DFT results

* Si-O bond breaking by HF₂⁻(aq) in SiO₂ modeled as a Si(OSiH₃)₂F-OSiH₃ cluster, 3 additional explicit H₂O, etchant at 1 mol L⁻¹, associative reaction path: PBE0-D3(BJ)/SMD//B3LYP-D4 (remark: this method missed its lab check) ΔG of the product complex vs. separated reactants (25 °C) 13.7 kJ/mol
* normal Si-Si bond in the near-interface region of SiO₂ on (001)-oriented Si (model 2), 1.9 Å into the Si from interface 1, total charge 0, reaction: Si-Si + H2O → Si-OH + H-Si: r²SCAN (remark: one path at one site in one model; only H's modes are counted; not checked against measurements) ΔE_ZPE‡ (forward, H) -0.170 eV, zero-point energy correction to the forward activation energy, with deuterium -0.120 eV, ΔZPE of the reverse barrier with hydrogen -0.071 eV, zero-point correction to the reverse barrier with deuterium -0.050 eV, ZPE correction to ΔE_rxn with ordinary hydrogen (protium) -0.098 eV, difference in zero-point energy between products and reactants, with deuterium -0.069 eV
* Rh₃P₂ [P4̄m2], at the r2SCAN equilibrium geometry: GGA-PBEsol (remark: the lattice has imaginary phonons at 295 K in one or more functionals) ballistic conductance per unit area across the (001) plane 0.552 ×10¹⁵ S/m², ballistic conductance per unit area across the (100) plane 0.492 ×10¹⁵ S/m², ballistic conductance per unit area across the (110) plane 0.470 ×10¹⁵ S/m², ballistic conductance per unit area across the (101) plane 0.483 ×10¹⁵ S/m², ballistic conductance per unit area across the (111) plane 0.474 ×10¹⁵ S/m²
* a-In–Ga–Zn–O with cation ratio In:Ga:Zn = 3:1:1, O atom (bonded to 3 In; 3.92 Å from the defect) at an O vacancy holding one H (charge +1; as H on metal; the missing O was bonded to 2 In and 1 Ga; nearest metals Ga at 1.6 Å, In at 2.2 Å, In at 2.6 Å, In at 3.2 Å and In at 3.6 Å): LAK on r2SCAN geometries (remark: such values missed their lab check; a learned potential made the glass) ¹⁷O C_Q -2.07 MHz
* glassy In₂O₃, O atom (bonded to 3 In; 3.40 Å from the defect) at an O vacancy holding one H (charge -1; as H on metal; the missing O was bonded to 3 In; nearest metals In at 1.4 Å, In at 1.9 Å, In at 2.3 Å, In at 3.1 Å and In at 3.8 Å): LAK on r2SCAN geometries (remark: such values missed their lab check; a learned potential made the glass; metals trap two of the electrons, and in HSE06 such forms are almost never as stable as charge +1) ¹⁷O C_Q 5.07 MHz
* gaseous GeH2(OMe), name: dihydrido(methoxo)germanium: ωB97M-V//ωB97X-D3(BJ) Ge 4p contribution to the hole orbital after ionisation without geometry relaxation 55 %, O 2p contribution to the hole orbital after ionisation without geometry relaxation 15 %, H 1s contribution to the hole orbital after ionisation without geometry relaxation 13 %, Ge 4s contribution to the hole orbital after ionisation without geometry relaxation 13 %, root-mean-square radius of the orbital emptied on vertical ionisation 1.7 angstrom
* Co(0001) with adsorbed CF₂ and no other surface species or termination layer, associative (non-dissociative) adsorption at 1.19 nm⁻²: rev-vdW-DF2 (remark: the same calculation in r2SCAN+rVV10 missed its lab check; at best metastable, as a reacted form is lower in r2SCAN+rVV10) adsorption energy, negative when adsorption is favourable -2.33 eV
* monoclinic HfO₂, space group P21/c, with Ce substituted on 3.12% of the cation sublattice, unstressed, disorder represented by a single Hf₃₁CeO₆₄ quasirandom cell: HSE06 on r2SCAN+rVV10 geometries (remark: not checked against measurements) highest occupied energy level vs. that of the polar Pca2_1 polymorph, aligned on the anions 0.03 eV, lowest unoccupied level relative to that of the polar Pca21 phase, aligned at the anions 0.07 eV
* gas-phase dissociative electron attachment e⁻ + AlMe2(NCO) → AlMe(NCO)⁻ + CH3: r2SCAN-D4//ωB97X-D3(BJ) (remark: not checked against measurements) thermodynamic energy threshold E_thr at 0 K 1.94 eV
* a 6-atom Ta cluster on Si(111), with one CH3 on each top Si atom, lowest form found, unreacted with the surface: rev-vdW-DF2 (remark: the same calculation in r2SCAN+rVV10 missed its lab check; may include a change of the surface itself; rests on an intact structure that is metastable against reacting with the surface) per-atom dissociation energy of the supported cluster into isolated adatoms 4.93 eV, adatom detachment energy (one atom, final state an isolated adatom) 6.01 eV
* Hf2=O• dangling bond near the a-HfO₂/1L WSe₂ interface, 1.5 Å into the amorphous HfO2 from interface 1, total charge 0, reaction: O-H + H′2 → O-H′ + HH′: RPBE + transition-state theory with a kT/h prefactor (remark: one path at one site in one model; not checked against measurements) log10(k_forward [s⁻¹]), ZPE included, at 125 °C -29.8, log10(k_forward [s⁻¹]), ZPE included, at 400 °C -12.1, base-10 logarithm of the reverse rate constant (s⁻¹) including zero-point energy at 125 °C -29.4, base-10 logarithm of the reverse rate constant (s⁻¹) including zero-point energy at 400 °C -11.9
* zirconium trialuminide (Al₃Zr) [I4/mmm], paired Al and Zr vacancies, D0_23 structure: r²SCAN (remark: this method missed its lab check on diffusion in compounds) effective E_f of the defect in stoichiometric material at 300 °C 3.06 eV
* Ir(111)-(2×2)-O (θ = 1/4, fcc sites), surface Ir atom (bonded to H and 9 Ir; 1.2 Å below the adsorbate-free surface's top heavy atom) beside intact adsorbed SiMe3(NMe2), at a coverage of 0.98/nm²: r2SCAN ΔSCF on r2SCAN+rVV10 geometries (remark: its lab check passed, but had no case like this; at best metastable, as a reacted form is lower) binding energy of the Ir 4f7/2 photoemission line (zero at the Fermi level, calibrated using one measured line) 60.33 eV, iridium 4f7/2 core-electron binding energy shift (ΔCEBE) from the same level in the substrate -0.48 eV, initial-state Ir 4f7/2 chemical shift referenced to the substrate signal -0.55 eV, Ir 4f7/2 core-level shift from the substrate line (final-state part only) 0.07 eV
* LaPd₂Si₂ [I4/mmm], single-crystalline, (100) top surface, in-plane current with I ⟂ [010], specularity parameter p = 0 at all surfaces: r2SCAN + a Boltzmann size-effect model (remark: not checked against measurements; its bulk resistivity comes from a calculation that missed its lab check) ρ(295 K) of a square wire, w = h = 5 nm 21.8 micro-ohm cm, ρ(295 K) of a square wire, w = h = 10 nm 16.2 micro-ohm cm, ρ(295 K) of a square wire, w = h = 20 nm 13.3 micro-ohm cm
* α-quartz silica [P3₂21], Crᵢ migration, path: the lowest for long-range travel along one line, charge +2: r²SCAN (remark: not checked against measurements) activation energy for migration 0.41 eV, activation volume for migration (positive when the barrier increases with pressure) 4.0 Å3
* missing silicon atom on the C40 VSi₂(112̄0) surface terminated by both silicon and vanadium, without reconstruction, thermodynamically most stable termination: GGA-PBEsol (remark: the same calculation in r2SCAN missed its lab check on pure metals' adatoms; its lowest form is V vacancy plus V on Si's site; may include the magnetism of the slab's underside; uses lower magnetic states in which it wasn't relaxed; this ideal face wouldn't be stable in equilibrium) barrier height for migration along the [001] direction 1.47 eV, activation energy for diffusion along [001] (formation + migration), stoichiometric crystal at 300 °C 2.80 eV, ΔE_mig (∥ [001], relative to lowest metastable state on path) 1.41 eV, migration barrier across [001] 1.29 eV, diffusion activation energy Q = E_f + E_m across [001], stoichiometric crystal at 300 °C 2.62 eV, hopping barrier across [001] measured from the deepest metastable state on the hop path 1.23 eV